DFT results

Ca2In2N (R-3m) was studied in r²SCAN+rVV10, where its theoretical E_g equals 0.00 eV.
Within r²SCAN+rVV10, Sn3IrF3 (R3m) is found to have an average volume per atom of 19.4 Å^3/atom.
NaCu3O2 (R-3m) was studied in r²SCAN+U, where its incompressibility equals 74 GPa.
Within r²SCAN, the (30-32) surface of LuPtSn (P-62m) is found to have a specific surface energy of 1.21 J/m^2.
HfOSe (P213) was studied in G0W0@r²SCAN (with r²SCAN's spin-orbit coupling added), where its theoretical G0W0+SOC direct–fundamental gap difference equals 0.75 eV.
Sr7Mn4O15 (I4/mmm) was studied in r²SCAN+U, where its modulus of rigidity (G) equals 92 GPa and its modulus of elasticity in tension equals 227 GPa.
Sm3ThP4 (Cmmm) was studied in r²SCAN, where its modulus of rigidity (G) equals 62 GPa and its modulus of elasticity in tension equals 152 GPa.
NaZn2Bi2 (P-3m1) was studied in r²SCAN+rVV10, where its ρ equals 7.15 g/cm3, its formation energy with respect to competing phases equals 61 meV/atom, its cohesive energy E_c equals 2.03 eV/atom and its electronic DOS g(E_F) equals 0.33 per eV per atom.
Within GGA-PBEsol, the BaPd5Sb4(310) surface (I-4) is found to have a specific surface energy of 0.56 J/m^2.
Within r²SCAN+U, Rb2FeGeO4 (I-4) is found to have a ρ of 4.58 g/cm3 and a formation energy with respect to competing phases of -17 meV/atom.
SnTa2O6 (R3m) was studied in HSE, where its theoretical E_g equals 3.78 eV.
Cs2Al2CH2Te3 (P2/c) was studied in r²SCAN, where its modulus of rigidity (G) equals 9 GPa and its modulus of elasticity in tension equals 23 GPa.
Within r²SCAN, Ba3GaBi3PF2 (Pma2) is found to have a smallest principal value of ħω_p of 0.34 eV, a ratio of the second-largest to the largest principal plasma energy of 0.92, a solar absorptance α_s (flat surface) of 51 %, a T_vis (daylight, 200 nm thick film) of 3 %, a quasi-static Q_LSPR (−ε_1/ε_2) at 555 nm of 0.00 and a reflectivity R(λ = 555 nm) of 24 %.
Y3AlSi5 (I4_1md) (spin-orbit: if heavy) was studied in isotropic Eliashberg theory in r²SCAN, where its r2SCAN superconducting transition temperature from isotropic Eliashberg theory including any spin-orbit correction equals 5.4 K.
CaNi2V2O8 (I4_1cd) (temperature: 300) was studied in Boltzmann equation in PET-OMat, on a structure that the potential relaxed and DFT didn't, where its Tr(κ_L)/3 at 300 K (BTE, ML interatomic potential) equals 1.84 W/(m K), its phonon thermal conductivity in the direction of highest conductivity at 300 K from Boltzmann transport calculations with an ML potential equals 1.89 W/(m K), its smallest eigenvalue of κ_lat (ML potential, phonon BTE, T = 300 K) equals 1.73 W/(m K), its max-to-min anisotropy ratio of the phonon thermal conductivity at 300 K from BTE calculations with a machine-learned force field equals 1.09, its mean phonon thermal conductivity κ_ph at 300 K for isotopically pure material (Boltzmann transport, machine-learned force field) equals 1.84 W/(m K) and its mean relative phonon linewidth at 300 K (BTE, machine-learning potential) equals 3.51 %.
CsRb3(SeH)2I2 (R-3m) was studied in r²SCAN+rVV10, where its formation enthalpy equals -1.18 eV/atom.
Within r²SCAN, the Fe8NiPd3(112) surface (P4/mmm) is found to have a specific surface energy of 2.07 J/m^2.
PdAg3H (P4/mmm) was studied in r²SCAN, where its root-mean-square Fermi speed ⟨v_F²⟩^(1/2) equals 10.48 10⁵ m/s, its plasma frequency along the a axis equals 6.03 eV, its plasma frequency along the b axis equals 6.03 eV and its c-axis plasma frequency equals 4.28 eV.
Mg5Hg2Ga (I4/mcm) was studied in r²SCAN, for the best-conducting or the mean polarisation, where its lowest plasmon energy ħω_p (highest-conductivity or averaged polarization) equals 11.35 eV.
Cs3AsTe3 (P2_1/m) was studied in r²SCAN+rVV10, where its average volume per atom equals 43.4 Å^3/atom.
Within HSE, YRu2Sb (Fm-3m) is found to have a theoretical direct band gap of 0.20 eV.
Within r²SCAN, SrZnSnBi (I4/mmm) is found to have a formation enthalpy of -0.43 eV/atom.
Sc2CdC (P4/nmm) was studied in phonons alone in PBEsol, at 300 K, where its electronic mean free path ℓ at T = 300 K equals 5.2 nm.
the PdPt2Te3(10-10) surface (P6_3/mmc) was studied in r²SCAN+rVV10, where its specific surface energy equals 0.65 J/m^2.